Computed values

Compound, Space group, System, Functional, ΔEf [eV]
NbVI₆, P3̄1m, "neutral interstitial Cu, vs. pure elements, 24 atoms/cell", MACE-MPA-0+D3(BJ) (machine-learned potential), 1.05